compound; system; theory; maximum displacement of the host atoms [Å]; lattice distortion energy of the host [eV]
hydrogen atom adsorbed on the Si/Ti termination of Ti₅Si₃(0001); 2.1 H atoms per nm², energetically preferred site; rev-vdW-DF2; 0.11; 0.08